Simulation summary

## MoSe2, sheet, +3% biaxial strain in its plane
HSE results
theoretical band gap: 1.6 eV

## GaAlAsSb in R3m, +1.5% uniaxial strain parallel to [0001]
HSE06@PBE results
theoretical band gap: 1.0 eV

## Pd₃In in Pm-3m
GGA-PBE results
theoretical band gap: 0.0 eV

## HfZrO₄ in Cmmm
GW (G₀W₀@PBE) results
theoretical band gap: 5.3 eV

## L10 CoNi, 5 GPa
r²SCAN results
theoretical band gap: 0.0 eV

## YCrO₃ in Pnma, spins antiparallel between neighbouring (110) planes
HSE results
theoretical band gap: 4.4 eV

## GeSnO4 in Cmmm, +3% uniaxial strain along [010], other dimensions held
HSE06@PBE results
theoretical band gap: 2.5 eV

## Co₂HfSi₂ in I4/mmm, (001) biaxial strain, ε = -1.2%
GGA-PBEsol results
theoretical band gap: 0.0 eV

## ScTaSe₂Te₂, 2D sheet
GGA-PBE results
theoretical band gap: 0.0 eV

## In3GaAs2Bi2 in P-4m2, on the lattice of In3GaAs2Sb2
DFT-LDA results
theoretical band gap: 0.0 eV

## TaTi3Si2Ge2 in Pmmm
rSCAN results
theoretical band gap: 0.0 eV

## Sn3GeO8 in I-42m, at 10 GPa
PBE0 results
theoretical band gap: 3.8 eV

## Al5C3P in P63mc
GGA-PBEsol results
theoretical band gap: 0.0 eV

## InGa₂As₃ in Imm2, +4.5% uniaxial strain parallel to [001]
GGA-PBEsol results
theoretical band gap: 0.0 eV

## Ba₃ZrTi₂O₉ in Amm2, (001) biaxial strain, ε = +2%
r2SCAN+D3(BJ)-ATM results
theoretical band gap: 2.5 eV

## Hf2ZrS6 in P-3m1, -0.75% uniaxial strain along [1-100]
HSE06@PBE results
theoretical band gap: 1.7 eV